Calculated properties

According to r2SCAN+rVV10, a vacuum-separated ZrO2 (101) slab containing 8 cation planes and constructed from the non-centrosymmetric orthorhombic structure (space group Pca2_1) (biaxially strained by -3%, bare surfaces, polar axis [001], surface polarity assigned as cut) (remark: not checked against measurements; the film left that phase as it relaxed, and what it became depends on the search) has an average bond distance in metal layer 1 counting from the positively polarised surface of 2.092 angstrom, an average bond distance in metal layer 2 counting from the positively polarised surface of 2.111 angstrom, an average bond distance in metal layer 3 counting from the positively polarised surface of 2.135 angstrom, an average bond distance in metal layer 4 counting from the positively polarised surface of 2.122 angstrom, an average bond distance in metal layer 5 counting from the positively polarised surface of 2.122 angstrom and an average bond distance in metal layer 6 counting from the positively polarised surface of 2.135 angstrom.